Compound  System  Method  Maximum harmonic frequency ω_max [cm^-1]
aqueous [Sn(C6H5N3)(H2O)3]²⁺ ion  distorted seesaw, singlet, ligand bound by 1 ring N, protonated at ring N; ligand, in any protonation state: benzotriazole  B3LYP-D4/C-PCM with no outer waters  3813
aqueous C6H21N4³⁺  singlet, protonated at amine N ×3; ligand, in any protonation state: triethylenetetramine  B3LYP-D4/C-PCM with no outer waters  3504
aqueous [Si(C3H2O4)(C3H3O4)(OH)(H2O)2]  octahedral, singlet, ligand bound by 3 carboxyl O, protonated at carboxyl O; ligand, in any protonation state: malonate  B3LYP-D4/C-PCM with no outer waters  3831
[GeCl4(OH)2]²⁻ dissolved in water  octahedral structure, 2S + 1 = 1  B3LYP-D4/C-PCM with no outer waters  3754
aqueous [Zn(C2H6O7P2)(H2O)4]  octahedral, singlet, ligand bound by 2 phosphoryl O, protonated at alcohol O and phosphoryl O ×2; ligand, in any protonation state: 1-hydroxyethane-1,1-diphosphonate  B3LYP-D4/C-PCM with no outer waters  3828
aqueous [NbO(OH)(H2O)4]²⁺ ion  S = 0 state in a distorted octahedral environment  B3LYP-D4/C-PCM with no outer waters  3836
[Au(NH3)(H2O)]+ in water  linear geom., spin mult. 1  B3LYP-D4/C-PCM with no outer waters  3777
aqueous [Ce(C2O4)2(H2O)4]⁻  dodecahedral, doublet, ligand bound by 4 carboxyl O; ligand, in any protonation state: oxalate  B3LYP-D4/C-PCM with no outer waters  3840